We ran GGA-PBE on Fe2SSe (P4mm) and found that its density of states within about 0.2 eV of the Fermi energy is 0.632 states/eV per atom and its average Fermi velocity is 2.733 10⁵ m/s.